Calculated properties

amorphous Si3N4 with 4.3 NH2 and 4.3 NH per nm², trihydrido(trimethylamine)aluminium adsorbed, 1.16 nm² cell | transition-state theory on r2SCAN+rVV10 (remark: not checked against measurements; one patch of a glass that a learned potential made; the slab has a lower form) | Arrhenius activation energy of molecular desorption (250 °C) 0.98 eV | log10 of the prefactor of molecular desorption in s⁻¹ (250 °C) 17.5 | log10 of the rate constant of molecular desorption in s⁻¹ (150 °C) 5.8 | log10 of the rate constant of molecular desorption in s⁻¹ (250 °C) 8.1 | log10 of the rate constant of molecular desorption in s⁻¹ (350 °C) 9.6 | log10 of the rate constant of molecular desorption in s⁻¹ (450 °C) 10.7
a-Ta2O5 with an OH site density of 4.7 sites/nm², dichlorobis(cyclopentadienyl)hafnium adsorbed, supercell area of 1.27 nm² | transition-state theory on HSE06-D3(BJ)//r2SCAN+rVV10 (remark: not checked against measurements; one patch of a glass that a learned potential made; the slab has a lower form) | Arrhenius activation energy of molecular desorption (250 °C) 1.64 eV | log10 of the rate constant of molecular desorption in s⁻¹ (150 °C) -1.3 | log10 of the rate constant of molecular desorption in s⁻¹ (250 °C) 2.5 | log10 of the rate constant of molecular desorption in s⁻¹ (350 °C) 5.0 | log10 of the rate constant of molecular desorption in s⁻¹ (450 °C) 6.8